Simulation summary

α-Al2O3, interstitial Ir atom, charge -1, atom: Al with 5 O at 1.75 to 2.25 Å and 1 Ir at 2.20 Å, 2.2 Å from the defect
functional: r2SCAN ΔSCF
remark: such values missed their lab check, which had only other elements
Al 2p core-electron binding energy shift (ΔCEBE) relative to the pristine lattice: -1.39 eV
initial-state contribution to the Al 2p core-level shift relative to the perfect crystal: -0.98 eV
final-state term of the Al 2p CLS (referenced to the defect-free bulk): -0.41 eV